DFT results

compound; space group; method; result
Fe1 Li1 O4 Si1; Pna21; r²SCAN; ΔHf -2.34 eV atom⁻¹
Ir1 Sb1 Sm1; Pnma; r²SCAN; "calculated density 11.72 g cm⁻³; signed distance to the hull of all other phases (positive above) -10 meV per atom; D(EF) 0.46 per eV per atom"